We ran PBE0 on CdPbSeTe in #25 and found that its calculated E$_{gap}$ is 1.69 eV.